We ran r²SCAN on a slab model of the (0001) surface of Co<sub>3</sub>Zn<sub>2</sub>Ge<sub>2</sub> (thickness ≈ 13 Å, indices referred to the ordered cell, Hg substituted for the outermost Zn) and found that its work function Φ is 4.42 eV.
When a (1 0 0)-oriented surface of WPtCu in No. 129 (thickness t = 4.1 Å) is calculated with r²SCAN, the work function Φ is 4.60 eV.
We ran LDA on a (0 1 0)-oriented surface of TiNb<sub>2</sub>Mo<sub>6</sub> in No. 2 (thickness t = 13.3 Å) and found that its work function Φ is 4.33 eV.
When a (0001)-oriented surface of MnPt<sub>2</sub>Sn<sub>4</sub> in No. 166 (thickness t = 9.1 Å) is calculated with HSE, the work function Φ is 4.11 eV.